Relaxed structures from a DFT study of N on As's site at the perfect screw dislocation in GaAs (F-43m)

They can include metastable forms and reference structures, such as a clean host or a free molecule. Learned potentials proposed many of the starting structures, and made any amorphous part.

The defect in the dipole's cell (As287Ga288N, charge +1), relaxed in r2SCAN:
576
Lattice="21.2493 -19.6576 2.0034 20.655 19.6576 -2.0062 0 0 16.0337" pbc="T T T"
Ga 30.116 10.221 -0.988
As 27.791 9.435 -0.774
Ga 13.836 6.9 -0.68
As 13.84 9.356 -0.749
As 25.476 6.18 -0.59
Ga 16.155 10.183 -0.596
Ga 23.126 10.257 -0.582
As 16.155 12.637 -0.553
Ga 25.434 13.551 -0.604
As 18.511 6.125 -0.513
Ga 20.82 6.965 -0.503
As 20.812 9.42 -0.538
As 23.117 12.715 -0.513
Ga 18.462 13.476 -0.469
Ga 18.538 3.672 -0.372
As 18.437 15.93 -0.315
Ga 20.735 16.783 -0.293
Ga 33.507 0.13 0.013
Ga 40.699 0.397 0.027
As 20.646 19.233 -0.028
Ga 5.784 0.482 0.111
As 25.724 -3.642 0.379
Ga 14.122 -2.956 0.38
Ga 28.042 -2.812 0.45
As 5.686 2.923 0.385
Ga 35.941 3.554 0.432
As 33.624 2.647 0.582
Ga 8.001 3.7 0.619
As 11.854 -3.885 0.69
As 8.009 6.167 0.732
As 30.423 -6.915 0.84
Ga 11.815 -6.302 0.767
Ga 31.31 6.924 0.872
As 10.338 9.409 0.981
As 31.296 9.386 0.964
As 9.464 -6.979 1.11
As 28.984 6.136 1.148
Ga 10.329 6.947 1.061
Ga 32.728 -6.113 1.21
Ga 28.961 3.676 1.153
Ga 12.668 10.181 1.214
As 32.727 -3.634 1.317
As 12.724 2.787 1.326
Ga 26.623 10.267 1.265
As 26.621 12.73 1.35
As 15.015 6.095 1.369
Ga 24.303 6.993 1.422
As 17.324 9.379 1.424
As 24.3 9.449 1.404
Ga 14.989 13.44 1.447
Ga 7.04 -2.771 1.524
As 26.657 2.914 1.53
Ga 15.026 3.637 1.514
As 21.991 6.156 1.507
Ga 17.33 6.923 1.469
Ga 19.636 10.216 1.469
As 19.626 12.671 1.528
Ga 21.935 13.513 1.517
As 4.74 -3.645 1.581
Ga 35.048 -2.927 1.649
Ga 22.011 3.702 1.638
As 10.709 -0.569 1.659
As 19.71 2.851 1.666
As 21.899 15.966 1.683
Ga 26.749 0.482 1.822
As 24.456 -0.392 1.948
Ga 12.942 0.37 1.914
As 17.504 -0.451 2.016
As 34.891 -0.482 1.975
Ga 2.271 0.435 2.004
Ga 19.797 0.403 1.955
Ga 37.21 0.366 2.034
As 6.953 -0.335 2.095
As 19.999 -16.81 2.294
Ga 22.303 -15.956 2.307
As 22.219 -3.683 2.285
Ga 17.571 -2.904 2.271
Ga 24.527 -2.837 2.321
As 22.284 -13.5 2.445
As 19.933 -6.988 2.44
Ga 22.246 -6.143 2.444
As 15.271 -3.754 2.4
As 37.166 2.808 2.389
Ga 4.53 3.729 2.406
Ga 17.615 -12.764 2.491
Ga 24.596 -12.661 2.517
As 17.62 -10.299 2.541
As 24.599 -10.201 2.547
Ga 19.935 -9.45 2.491
Ga 15.282 -6.211 2.536
As 15.297 -13.622 2.586
As 26.922 -6.899 2.608
As 29.271 -3.62 2.626
Ga 10.611 -2.917 2.609
Ga 26.913 -9.357 2.681
As 9.172 3.013 2.721
Ga 32.538 3.605 2.684
Ga 12.97 -9.49 2.75
As 12.971 -7.038 2.767
Ga 29.256 -6.095 2.793
As 32.479 6.074 2.817
Ga 30.12 10.231 3.017
Ga 9.07 0.608 3.067
As 11.521 6.111 3.134
As 33.924 -7.025 3.209
Ga 8.292 -6.107 3.178
As 30.156 2.983 3.171
Ga 11.521 3.644 3.227
Ga 27.8 6.963 3.199
As 27.797 9.428 3.226
Ga 13.84 6.919 3.335
As 13.833 9.378 3.27
As 8.314 -3.635 3.358
Ga 31.577 -2.961 3.375
As 25.475 6.179 3.415
Ga 16.154 10.184 3.416
Ga 23.121 10.251 3.425
Ga 25.429 13.543 3.395
Ga 25.479 3.73 3.544
As 18.502 6.113 3.495
Ga 20.813 6.956 3.505
As 20.807 9.412 3.47
As 16.149 12.638 3.464
As 23.114 12.707 3.493
Ga 18.458 13.479 3.543
As 36.242 -3.768 3.61
Ga 3.543 -2.837 3.646
As 16.214 2.815 3.579
Ga 18.526 3.657 3.637
Ga 38.533 -2.91 3.717
As 23.182 2.884 3.657
As 18.433 15.934 3.706
Ga 20.73 16.788 3.725
Ga 23.263 0.436 3.915
Ga 29.881 0.72 3.854
As 38.454 -0.459 3.973
As 3.379 -0.397 3.992
As 20.978 -0.425 3.967
As 27.787 -0.405 3.957
Ga 16.262 0.374 3.961
Ga 40.743 0.397 4.013
As 20.632 19.237 4.008
As 13.935 -0.482 4.064
Ga 5.647 0.438 4.075
Ga 33.947 0.385 4.112
As 23.476 -16.773 4.288
Ga 18.821 -16.002 4.328
As 18.741 -3.727 4.287
Ga 21.041 -2.875 4.255
Ga 18.765 -6.184 4.437
As 25.695 -3.649 4.401
Ga 14.078 -2.928 4.386
As 5.706 2.907 4.395
As 18.801 -13.546 4.474
As 25.761 -13.474 4.528
Ga 21.113 -12.701 4.457
As 21.107 -10.243 4.499
Ga 23.422 -9.405 4.535
As 16.456 -7.027 4.525
As 23.413 -6.945 4.477
Ga 28.023 -2.862 4.521
As 31.744 -0.636 4.485
Ga 36.002 3.632 4.456
Ga 14.149 -12.779 4.632
Ga 16.459 -9.485 4.56
Ga 25.729 -6.112 4.571
As 33.692 2.793 4.633
Ga 28.075 -12.654 4.7
As 14.148 -10.324 4.705
As 28.078 -10.201 4.707
As 11.745 -3.668 4.674
Ga 7.994 3.833 4.68
Ga 11.762 -6.155 4.766
As 7.986 6.255 4.758
Ga 30.406 -9.427 4.94
As 30.418 -6.972 4.86
Ga 31.301 6.926 4.884
As 10.34 9.412 4.999
As 31.294 9.388 4.967
As 9.455 -6.96 5.123
Ga 10.332 6.956 5.071
Ga 32.772 -6.31 5.216
As 28.965 6.172 5.188
As 32.813 -3.892 5.312
Ga 28.924 3.727 5.295
Ga 12.668 10.179 5.26
Ga 26.613 10.268 5.262
As 12.718 2.738 5.367
As 15.007 6.082 5.382
Ga 24.3 6.989 5.432
As 17.323 9.373 5.434
As 24.296 9.444 5.409
As 26.607 12.724 5.355
Ga 7.059 -2.812 5.498
Ga 15.024 3.615 5.535
As 21.989 6.152 5.513
Ga 17.326 6.915 5.48
Ga 19.637 10.215 5.478
As 19.629 12.672 5.537
Ga 14.984 13.44 5.468
Ga 21.941 13.516 5.525
As 4.745 -3.66 5.582
Ga 35.087 -2.965 5.623
As 26.622 2.91 5.56
Ga 22.01 3.699 5.648
Ga 9.033 0.557 5.676
As 19.708 2.849 5.67
As 21.91 15.973 5.691
Ga 19.789 0.399 5.924
Ga 26.615 0.472 5.914
As 17.505 -0.46 5.958
As 35.145 -0.516 5.994
As 6.824 -0.391 6.028
As 24.353 -0.4 5.98
Ga 37.386 0.369 6.048
Ga 12.849 0.331 6.13
Ga 2.271 0.435 6.055
As 20.004 -16.812 6.299
Ga 22.306 -15.964 6.311
As 22.198 -3.69 6.3
Ga 17.563 -2.91 6.265
Ga 24.499 -2.842 6.345
As 15.264 -3.762 6.38
As 37.198 2.807 6.395
Ga 4.528 3.728 6.39
As 22.286 -13.508 6.452
Ga 17.634 -12.736 6.503
Ga 24.597 -12.667 6.527
Ga 19.938 -9.443 6.504
As 19.927 -6.985 6.455
Ga 15.281 -6.218 6.53
Ga 22.237 -6.146 6.459
As 15.322 -13.57 6.608
As 17.626 -10.28 6.555
As 24.589 -10.212 6.556
As 26.9 -6.937 6.614
As 29.235 -3.685 6.635
Ga 12.967 -9.489 6.724
Ga 26.907 -9.394 6.685
As 12.963 -7.033 6.714
As 9.167 2.872 6.656
Ga 29.226 -6.142 6.799
Ga 10.61 -3.017 6.821
Ga 32.444 3.633 6.756
As 32.468 6.097 6.835
As 31.672 -0.646 7.003
Ga 30.115 10.228 7.027
As 10.694 -0.59 7.08
As 11.506 6.108 7.142
Ga 8.272 -6.115 7.196
Ga 31.581 -3.074 7.219
As 30.117 2.866 7.229
Ga 11.477 3.644 7.205
Ga 27.77 7.019 7.215
As 27.782 9.462 7.232
As 33.917 -7.031 7.287
Ga 13.834 6.905 7.349
As 13.834 9.363 7.294
As 8.273 -3.656 7.396
As 25.464 6.183 7.427
Ga 16.154 10.18 7.427
Ga 23.129 10.256 7.434
Ga 25.436 13.547 7.409
As 18.513 6.122 7.506
Ga 20.824 6.961 7.516
As 20.814 9.417 7.48
As 16.15 12.634 7.476
As 23.118 12.713 7.504
As 36.219 -3.768 7.636
As 16.242 2.818 7.596
Ga 18.541 3.669 7.648
Ga 25.471 3.732 7.579
Ga 18.458 13.476 7.553
Ga 38.514 -2.912 7.737
Ga 3.558 -2.829 7.651
As 23.168 2.886 7.675
As 18.431 15.93 7.715
Ga 20.729 16.783 7.731
As 27.741 -0.416 7.923
Ga 33.825 0.306 7.929
Ga 23.187 0.437 7.946
As 3.473 -0.384 8.015
As 20.907 -0.424 7.987
Ga 16.434 0.38 7.964
As 20.634 19.232 8.017
As 14.191 -0.503 8.051
As 38.445 -0.466 8.053
Ga 40.723 0.396 8.058
Ga 5.779 0.482 8.133
Ga 29.933 0.572 8.226
As 23.471 -16.77 8.303
Ga 18.84 -15.993 8.341
As 18.72 -3.722 8.297
Ga 21.021 -2.874 8.268
Ga 18.753 -6.179 8.449
As 25.682 -3.666 8.402
Ga 14.125 -2.955 8.396
As 5.685 2.924 8.405
Ga 35.977 3.604 8.447
As 18.812 -13.54 8.482
As 25.763 -13.473 8.541
Ga 21.12 -12.7 8.465
As 21.109 -10.245 8.507
Ga 23.421 -9.407 8.546
As 16.442 -7.016 8.537
As 23.408 -6.952 8.486
Ga 27.991 -2.832 8.511
Ga 14.138 -12.75 8.648
Ga 16.451 -9.475 8.573
Ga 25.721 -6.12 8.578
As 33.668 2.729 8.608
Ga 8.001 3.701 8.639
Ga 28.07 -12.632 8.745
As 14.129 -10.288 8.715
As 28.076 -10.184 8.735
As 11.856 -3.883 8.705
Ga 11.816 -6.3 8.783
As 8.009 6.169 8.754
As 30.407 -6.956 8.872
Ga 31.296 6.954 8.9
Ga 30.409 -9.414 8.956
As 10.336 9.415 9.011
As 31.298 9.41 8.983
As 9.465 -6.974 9.124
Ga 10.329 6.952 9.085
Ga 32.719 -6.165 9.241
Ga 28.951 3.828 9.227
As 28.948 6.249 9.183
As 32.7 -3.702 9.343
As 12.726 2.787 9.346
Ga 12.657 10.215 9.256
Ga 26.622 10.274 9.288
As 15.017 6.095 9.391
Ga 24.305 6.997 9.447
As 17.326 9.379 9.445
As 24.301 9.452 9.422
As 26.622 12.735 9.367
Ga 7.042 -2.771 9.541
Ga 15.029 3.636 9.534
As 21.994 6.155 9.528
Ga 17.333 6.923 9.488
Ga 19.639 10.216 9.487
As 19.627 12.671 9.547
Ga 14.974 13.46 9.466
Ga 21.936 13.512 9.535
As 4.742 -3.648 9.598
Ga 35.024 -2.932 9.625
As 26.665 2.902 9.551
As 10.713 -0.568 9.675
As 19.712 2.85 9.69
Ga 22.013 3.7 9.669
As 21.898 15.965 9.702
Ga 12.948 0.371 9.932
Ga 26.598 0.433 9.888
As 17.502 -0.452 10.042
As 34.868 -0.499 9.995
As 24.331 -0.398 9.979
Ga 2.262 0.435 10.035
Ga 19.792 0.403 9.992
As 6.954 -0.335 10.113
Ga 37.187 0.355 10.056
As 20.007 -16.81 10.315
Ga 22.308 -15.956 10.327
As 22.197 -3.691 10.304
Ga 17.572 -2.905 10.293
Ga 24.498 -2.836 10.346
As 15.271 -3.751 10.419
As 37.164 2.804 10.402
Ga 4.531 3.735 10.427
As 22.286 -13.5 10.464
Ga 17.629 -12.747 10.508
Ga 24.596 -12.661 10.536
Ga 19.937 -9.446 10.511
As 19.927 -6.988 10.46
Ga 22.237 -6.145 10.466
As 15.314 -13.588 10.603
As 17.624 -10.287 10.559
As 24.595 -10.202 10.566
As 26.911 -6.903 10.624
Ga 15.284 -6.206 10.555
As 29.26 -3.619 10.615
Ga 10.615 -2.915 10.626
Ga 26.907 -9.356 10.699
Ga 30.102 0.581 10.722
As 9.174 3.015 10.739
Ga 32.482 3.641 10.734
Ga 12.973 -9.478 10.769
As 12.974 -7.028 10.785
Ga 29.235 -6.077 10.803
As 32.489 6.104 10.829
Ga 30.121 10.243 11.041
Ga 9.074 0.608 11.083
As 30.139 2.986 11.149
Ga 8.295 -6.104 11.195
Ga 11.522 3.646 11.246
As 11.523 6.114 11.154
As 33.898 -6.981 11.278
Ga 31.548 -2.787 11.327
Ga 27.792 7.002 11.25
As 13.832 9.389 11.291
As 27.793 9.457 11.262
As 8.318 -3.633 11.374
As 25.477 6.184 11.439
Ga 13.84 6.926 11.353
Ga 16.153 10.197 11.433
Ga 23.125 10.251 11.445
Ga 25.432 13.54 11.416
Ga 25.499 3.729 11.545
As 18.505 6.113 11.514
Ga 20.817 6.957 11.524
As 20.811 9.412 11.488
As 16.143 12.652 11.479
As 23.116 12.706 11.511
As 36.202 -3.75 11.622
As 16.217 2.812 11.598
Ga 18.453 13.485 11.558
Ga 38.497 -2.904 11.736
Ga 3.543 -2.84 11.664
As 23.195 2.888 11.687
Ga 18.528 3.657 11.659
As 18.418 15.94 11.718
Ga 20.718 16.788 11.74
As 27.94 -0.301 11.827
As 38.384 -0.457 12.029
As 3.382 -0.399 12.014
As 20.978 -0.42 12.015
Ga 16.265 0.373 11.986
Ga 23.261 0.439 11.981
As 20.621 19.238 12.023
As 13.938 -0.481 12.085
Ga 33.69 0.27 12.115
Ga 5.649 0.439 12.093
Ga 40.691 0.395 12.051
As 23.476 -16.771 12.311
Ga 18.818 -16.004 12.346
As 18.743 -3.724 12.31
Ga 21.043 -2.871 12.281
As 31.44 -0.567 12.314
As 25.718 -3.622 12.401
Ga 14.081 -2.926 12.406
As 5.708 2.909 12.413
As 18.804 -13.546 12.491
As 25.765 -13.466 12.548
Ga 21.116 -12.698 12.476
As 21.113 -10.238 12.517
As 16.46 -7.02 12.545
As 23.425 -6.933 12.494
Ga 18.768 -6.179 12.459
Ga 28.022 -2.721 12.464
Ga 35.972 3.612 12.462
Ga 16.464 -9.476 12.58
Ga 23.427 -9.393 12.555
Ga 25.742 -6.08 12.586
As 33.677 2.742 12.617
Ga 14.155 -12.761 12.651
Ga 28.078 -12.638 12.72
As 14.154 -10.31 12.723
As 28.086 -10.181 12.725
As 11.747 -3.663 12.693
Ga 7.996 3.839 12.697
Ga 11.765 -6.149 12.786
As 7.99 6.263 12.774
As 30.423 -6.923 12.87
Ga 31.305 6.932 12.897
Ga 30.409 -9.384 12.959
As 10.341 9.431 13.01
As 31.298 9.393 12.987
As 9.457 -6.95 13.144
Ga 10.334 6.971 13.086
Ga 28.983 3.685 13.227
As 28.983 6.149 13.204
Ga 32.739 -6.141 13.271
Ga 12.663 10.214 13.268
Ga 26.615 10.271 13.298
As 32.721 -3.694 13.374
As 12.718 2.737 13.383
As 15.011 6.078 13.393
Ga 24.303 6.991 13.45
As 17.324 9.377 13.446
As 24.298 9.446 13.432
As 26.607 12.726 13.382
Ga 7.061 -2.813 13.515
Ga 15.024 3.613 13.55
As 21.991 6.156 13.535
Ga 17.326 6.918 13.494
Ga 19.638 10.217 13.492
As 19.63 12.674 13.548
Ga 14.98 13.468 13.483
Ga 21.942 13.517 13.539
As 4.749 -3.663 13.599
Ga 35.032 -2.933 13.634
As 26.671 2.919 13.56
Ga 9.036 0.557 13.69
As 19.714 2.851 13.693
Ga 22.016 3.702 13.665
As 21.91 15.973 13.7
Ga 26.802 0.477 13.838
As 17.51 -0.458 13.988
As 6.829 -0.391 14.042
As 24.487 -0.374 13.998
Ga 19.795 0.401 13.963
As 34.94 -0.509 14.052
Ga 12.846 0.33 14.147
Ga 2.264 0.436 14.07
Ga 37.22 0.35 14.092
As 19.994 -16.81 14.321
Ga 22.3 -15.96 14.331
As 22.225 -3.675 14.318
Ga 17.566 -2.907 14.287
Ga 24.531 -2.82 14.347
As 15.267 -3.759 14.4
As 37.165 2.797 14.411
Ga 4.528 3.733 14.406
As 22.291 -13.5 14.47
Ga 17.629 -12.741 14.518
Ga 24.605 -12.648 14.545
Ga 19.942 -9.438 14.521
As 19.937 -6.979 14.473
Ga 22.25 -6.134 14.474
As 15.318 -13.582 14.619
As 17.629 -10.281 14.572
As 24.61 -10.186 14.572
As 26.954 -6.871 14.624
Ga 15.283 -6.215 14.55
As 29.343 -3.513 14.606
Ga 12.97 -9.485 14.743
Ga 26.932 -9.342 14.699
As 12.966 -7.029 14.733
As 9.168 2.872 14.67
Ga 32.524 3.632 14.716
Ga 29.285 -6.002 14.8
Ga 10.61 -3.017 14.839
As 32.484 6.092 14.84
As 10.693 -0.591 15.098
Ga 8.273 -6.114 15.217
As 30.218 2.803 15.158
Ga 11.476 3.645 15.218
As 11.507 6.109 15.152
Ga 27.797 6.981 15.23
As 33.911 -6.987 15.29
Ga 31.643 -2.548 15.327
As 8.273 -3.656 15.415
Ga 30.328 0.357 15.444
As 36.199 -3.741 15.647
As 16.24 2.818 15.611
Ga 25.484 3.729 15.553
Ga 3.559 -2.829 15.664
As 23.185 2.885 15.687
Ga 38.497 -2.909 15.751
N 31.788 -0.69 15.841
As 28.011 -0.378 15.923
Ga 23.27 0.435 15.949
As 38.411 -0.461 16.047
As 3.479 -0.384 16.022
As 20.965 -0.415 16.006
Ga 16.426 0.381 15.982
As 14.185 -0.504 16.069
As 23.47 -16.768 16.319
As 18.734 -3.716 16.315
Ga 21.038 -2.866 16.282
Ga 18.814 -16.003 16.359
As 18.804 -13.547 16.498
Ga 21.115 -12.7 16.481
As 21.115 -10.241 16.523
As 23.431 -6.938 16.5
Ga 18.76 -6.175 16.465
As 25.768 -13.466 16.557
Ga 16.455 -9.474 16.589
Ga 23.43 -9.397 16.561
As 16.448 -7.015 16.554
Ga 25.75 -6.101 16.585
Ga 14.148 -12.753 16.66
As 14.135 -10.29 16.731
As 28.085 -10.166 16.747
Ga 28.074 -12.62 16.759
Ga 30.415 -9.385 16.964
